DFT results

Q: What does DFT (LDA) give for Ag2HgSiTe4 in No. 121?
A: The calculated energy band gap is 0.00 eV.

Q: What does DFT-PBEsol give for Cd5BeS4Se2 in Pmm2?
A: The calculated minimum direct band gap is 1.043 eV.

Q: What does DFT-PBEsol give for HfZrCB in No. 123?
A: The elastic-constant Debye temperature T_D is 530.5 K.

Q: What does DFT-PBEsol give for La3Tl3SeS2Te3 in Cm?
A: The average ε_∞ is 8.891 and the n_avg (long-wavelength limit, mean over directions) is 2.982.

Q: What does LAK give for Ge4S2SeTe in No. 99?
A: The V/N is 25.1 Å³ per atom.

Q: What does DFT (r2SCAN) give for Al2GaPO7 in No. 8?
A: The average ε_∞ is 2.912 and the n_avg (long-wavelength limit, mean over directions) is 1.706.

Task: estimate the DFT (r2SCAN) result for Cs2CaMgAs2 in No. 115.
Answer: calculated density 3.912 g/cm^3, average nearest-neighbor distance 3.184 Å, lattice constant a 4.903 Å, unit-cell edge length c 8.477 Å and mean distance between the arsenic site and the 4 closest atoms 2.867 Å

Task: estimate the DFT-PBEsol result for TiMoSi in No. 69.
Answer: wavenumber of the lowest-lying optical phonon at the Brillouin zone centre (negative if imaginary) 145.8 cm-1, electron-phonon coupling parameter 0.501 and average distance an electron travels between collisions at 300 K 2.822 nm

Q: What does DFT-PBEsol give for Ta3Pb in Cmcm (remark: without LO-TO splitting)?
A: The maximum zone-center phonon frequency (no LO-TO splitting) is 186 cm-1.

Q: What does DFT-PBEsol give for Na2Ge2O5 in C2/m?
A: The V/N is 13.2 Å³ per atom.

Q: What does DFT-PBEsol give for In3GaAlAs5 in No. 160?
A: The wavenumber of the lowest-lying optical phonon at the Brillouin zone centre (negative if imaginary) is 33.07 cm-1, the average lattice thermal conductivity at 300 K is 13.26 W/mK, the lattice thermal conductivity κ_⊥ (normal to c) at 300 K is 15.16 W/mK and the direction-averaged lattice contribution to the thermal conductivity at 300 K with every element isotopically pure is 13.30 W/mK.

Q: What does MVS give for ordered InAs0.4Sb0.6 in No. 166?
A: The average DOS within approximately ±0.2 eV of the Fermi level is 0.433 states/eV per atom.

Q: What does PET-OMat-S (machine-learned potential) give for ScSbCo2O6 in R3 (remark: not the ground state)?
A: The V/N is 11.4 Å³ per atom.

Task: estimate the DFT (r2SCAN) result for AlB4N5 in No. 119.
Answer: average electron effective mass 0.49 m_0

Q: What does AM05 give for Ba3Se in R-3m?
A: The average DOS within approximately ±0.4 eV of the Fermi level is 1.304 states/eV per atom.

Q: What does DFT (r2SCAN) give for TiMoAu in No. 129 (on the lattice of TiNbAu)?
A: The average nearest-neighbor distance is 2.769 Å and the mean distance between the molybdenum site and the 14 closest atoms is 2.998 Å.